When fergusonite lutetium niobate in C2/c is calculated with Boltzmann equation in r2SCAN, the off-diagonal share of the lattice thermal conductivity at 300 K from r2SCAN Boltzmann transport is 8.47 %, the anisotropy factor κ$_{lat}$(max)/κ$_{lat}$(min) at T = 300 K from the BTE with the r2SCAN meta-GGA is 1.37, the minimum principal component of κ$_{ph}$(300 K) from the BTE at the r²SCAN level is 4.03 W m-1 K-1, the average phonon linewidth-to-frequency ratio at 300 K from the Boltzmann transport equation with r2SCAN is 2.55 %, the directionally averaged lattice thermal conductivity κ$_{L}$ at 300 K from the r2SCAN phonon BTE is 4.92 W m-1 K-1 and the average lattice thermal conductivity at 300 K for a grain size of 20 nm (r2SCAN) is 2.7 W m-1 K-1.